{"formula": "InGaZnO4 (amorphous, quench rate = 270 K/ps)", "case": "Zn atom (bonded to 4 O; 3.93 Å from the defect) at interstitial H (charge -1; as a hydroxyl; nearest metals Zn at 2.6 Å, In at 2.6 Å, In at 2.7 Å, Ga at 3.0 Å and In at 3.4 Å)", "xc": "r²SCAN", "remark": "not checked against measurements; a learned potential made the glass; metals trap two of the electrons, and in HSE06 such forms are almost never as stable as charge +1; without the cell's charged background, about 0.2 eV higher per unit of positive charge; with the core hole its sign may differ", "initial-state chemical shift of the Zn 1s binding energy from its mean in the defect-free film [eV]": -0.12, "Zn 1s binding energy shift without final-state effects, relative to the same atom in the absence of the defect [eV]": -0.34}